{"formula": "HgMgSe2", "sg": "P63mc", "case": "Sb substituting for Se (next to 1 Hg and 3 Mg), 1 in 16", "xc": "DFT-PBEsol", "remark": "doubtful: the moment doesn't fit the electron count, so bands are partly filled on this k-mesh", "theoretical HOMO-LUMO energy gap ΔEHL [eV]": 0.000}